DFT results

| compound | space group | system | theory | result |
|---|---|---|---|---|
| Co1 Sc1 Si1(101) surface | #62 | - | RPBE | adsorption energy of C by RPBE 2.02 eV |
| As2 W1(20-1) surface | #12 | slab: large | RPBE | adsorption energy of C by RPBE 2.78 eV; adsorption energy of O by RPBE 0.60 eV; adsorption energy of C less that of O by RPBE 2.17 eV |
| Ga3 Pt1 Sr2(0001) surface | #187 | - | RPBE | adsorption energy of C by RPBE 3.60 eV |
| Al8 Ir1 Nb1 Ni6 Pt3 Zn1(1110) surface | #44 | - | RPBE | adsorption energy of C by RPBE 2.39 eV |